formula & symmetry & case & functional & remark & classical (Franck-Condon) emission energy for radiative hole capture at charge -2 [eV] & vertical optical ionization energy, hole to the valence band, initial charge state -1 [eV] \\
\hline
monoclinic HfO2 & P21/c & C on O's site, on the O site with 4 Hf neighbours at a mean 2.20 Å, net spin 1 μB at charge -1 and 0 μB at charge -2 & DD-r2SCAN & one charge is never the lowest (negative U); the host also self-traps holes; such values missed their lab check & 2.52 & 4.54 \\